Computed values

Compound  Case  Theory  Remark  Result
O vacancy near the interface of SiO<sub>2</sub> on Si<sub>0.75</sub>Ge<sub>0.25</sub>(001) at the in-plane lattice constant of Si  distance to interface 2 = 2.1 Å, in a-SiO<sub>2</sub>, Si coordination number 2  TASK  one site in one model; one charge is only metastable; the same calculation in HSE06 missed its lab check  Fermi level position above the Si<sub>0.75</sub>Ge<sub>0.25</sub> VBM where the stable charge state changes between +2 and +1 -1.15 eV; Fermi level position above the Si<sub>0.75</sub>Ge<sub>0.25</sub> VBM where the stable charge state changes between +2 and 0 -2.17 eV; Fermi level position above the Si<sub>0.75</sub>Ge<sub>0.25</sub> VBM where the stable charge state changes between +1 and 0 -3.19 eV
a Si vacancy with added 3 H near the interface of HfO2/SiO2 on Si0.75Ge0.25(001) strained to Si  3.1 Å into the Si0.75Ge0.25 from interface 1, the upper (001) face of Si0.75Ge0.25 against SiO2  TASK  one site in one model; one charge is only metastable; the same calculation in HSE06 missed its lab check  Fermi level position above the Si<sub>0.75</sub>Ge<sub>0.25</sub> VBM where the stable charge state changes between +1 and 0 -0.07 eV